Crystal, Symmetry, Case, Method, Remark, Vertical absorption energy for exciting an electron from the defect at charge 0 to the conduction band [eV]
monoclinic HfO2, P21/c, "C on O's site next to interstitial H, on the O site with 3 Hf neighbours at a mean 2.08 Å, net spin 0 μB at charge +1 and 1 μB at charge 0", DD-r2SCAN, it has rearranged away from the named sites; a lower electronic state was found; one charge is never the lowest (negative U); such values missed their lab check, 5.50